| Crystal | Symmetry | Method | Remark | Result |
|---|---|---|---|---|
| CrNbP | Pnma | PBE | - | average DOS within approximately ±0.4 eV of the Fermi level 0.772 states/eV per atom; spin polarization near the Fermi level 17.90 %; maximum site-projected spin moment 1.276 μ_B |
| Fe2PtMn9 | P4/mmm | LDA | doubtful | average DOS within approximately ±0.4 eV of the Fermi level 1.440 states/eV per atom |